Simulation summary

Calculations on SrSn2Se4 [Cmcm] with r2SCAN+rVV10 yield a colour CIELAB (L*) of 64, a colour CIELAB (a*) of 1, a colour CIELAB (b*) of -7 and a colour CIELAB (C*) of 7. With r²SCAN, we obtain for Ba2In7Sn [P-4m2] a colour CIELAB (L*) of 82, a colour CIELAB (a*) of 0.00, a colour CIELAB (b*) of -3 and a colour CIELAB (C*) of 3. Calculations on TaPt12Sn3 [P4/mmm] with r²SCAN yield a colour CIELAB (L*) of 82, a colour CIELAB (a*) of -2, a colour CIELAB (b*) of 1 and a colour CIELAB (C*) of 3. With r²SCAN, we obtain for Sc8CTe4S3 [R-3m] a colour CIELAB (L*) of 63, a colour CIELAB (a*) of 4, a colour CIELAB (b*) of 5 and a colour CIELAB (C*) of 7. Calculations on BaW4O12 [Im-3m] with r2SCAN+U yield a colour CIELAB (L*) of 24, a colour CIELAB (a*) of 43, a colour CIELAB (b*) of -21 and a colour CIELAB (C*) of 48. With r²SCAN, we obtain for Mo15Se19 [R-3c] a colour CIELAB (L*) of 68, a colour CIELAB (a*) of -1, a colour CIELAB (b*) of 0.00 and a colour CIELAB (C*) of 1. Calculations on LaAuSb [P3m1] with r2SCAN+rVV10 yield a colour CIELAB (L*) of 73, a colour CIELAB (a*) of 2, a colour CIELAB (b*) of 4 and a colour CIELAB (C*) of 4. Calculations on fluorite-type CoSi2 [Fm-3m] with r²SCAN yield a colour CIELAB (L*) of 57, a colour CIELAB (a*) of 3, a colour CIELAB (b*) of -13 and a colour CIELAB (C*) of 13. Calculations on WIr2Pt [Ama2] with r²SCAN yield a colour CIELAB (L*) of 81, a colour CIELAB (a*) of -1, a colour CIELAB (b*) of -2 and a colour CIELAB (C*) of 2. With r²SCAN, we obtain for Y3Ni2Si2 [Immm] a colour CIELAB (L*) of 76, a colour CIELAB (a*) of 0.00, a colour CIELAB (b*) of 13 and a colour CIELAB (C*) of 13. Calculations on Mg2IrPt [P4/mmm] with r²SCAN yield a colour CIELAB (L*) of 85, a colour CIELAB (a*) of -1, a colour CIELAB (b*) of 5 and a colour CIELAB (C*) of 5. With r2SCAN+rVV10, we obtain for Sn4Bi3 [R-3m] a colour CIELAB (L*) of 97, a colour CIELAB (a*) of 0.00, a colour CIELAB (b*) of 0.00 and a colour CIELAB (C*) of 0.00. With r²SCAN, we obtain for Nb5Ga2Ge [I4/mcm] a colour CIELAB (L*) of 76, a colour CIELAB (a*) of 1, a colour CIELAB (b*) of 2 and a colour CIELAB (C*) of 2. With r²SCAN, we obtain for Ti2CrRh [P4/mmm] a colour CIELAB (L*) of 79, a colour CIELAB (a*) of 2, a colour CIELAB (b*) of 0.00 and a colour CIELAB (C*) of 2. Calculations on Zr2CuAs [P21/m] with r²SCAN yield a colour CIELAB (L*) of 72, a colour CIELAB (a*) of -1, a colour CIELAB (b*) of 1 and a colour CIELAB (C*) of 2. Calculations on MgPtAl2 [Cmcm] with r²SCAN yield a colour CIELAB (L*) of 79, a colour CIELAB (a*) of 7, a colour CIELAB (b*) of 7 and a colour CIELAB (C*) of 10.